First-principles data

crystal & symmetry & case & method & result \\
\hline
HgZn2Se2Te & P3m1 & - & DFT-PBEsol & Voigt–Reuss–Hill shear modulus 20.66 GPa; VRH-averaged elastic modulus E 54.97 GPa; elastic stiffness c11 84.59 GPa; elastic stiffness c12 38.95 GPa; elastic stiffness c13 35.70 GPa; elastic stiffness c33 97.83 GPa \\
D022 TaGa$_{3}$ & - & -1.2% biaxial strain in the (001) plane & DFT-PBEsol & calculated band-gap energy 0.00 eV \\